We ran DFT (r2SCAN) on Hf2InC (R3m) and found that its CIE L* is 72, its CIELAB a* is 2, its CIELAB b* is 1 and its C* is 2.

When V<sub>5</sub>Mo<sub>2</sub>Ir (I4/mmm, No. 139) is calculated with DFT (r2SCAN), the CIE L* is 81, the CIELAB a* is 3, the CIELAB b* is 3 and the C* is 4.

When Pa<sub>5</sub>Zr (C2/m, No. 12) is calculated with DFT (r2SCAN), the CIE L* is 88, the CIELAB a* is 0.00, the CIELAB b* is 4 and the C* is 4.

When ScZn<sub>2</sub>Ge<sub>2</sub> (Cmcm, No. 63) is calculated with DFT (r2SCAN), the CIE L* is 83, the CIELAB a* is -1, the CIELAB b* is 0.00 and the C* is 1.